Computed values

Task: estimate the DFT-PBEsol result for polar orthorhombic (Pca21) HfO2 with Y on 12.5% of the cation sites and compensating vacancies on 3.12% of the O sites (stress-free, one quasi-random Hf28Y4O62 cell, uniform polarization reversal with oxygen crossing the cation planes, through Pbcm) (remark: the same calculation in r2SCAN+rVV10 missed its lab check; real films switch at far lower fields).
Answer: intrinsic coercive field from the path's steepest slope (forward) 22.9 MV/cm and intrinsic coercive field from the path's steepest slope (backward) 29.3 MV/cm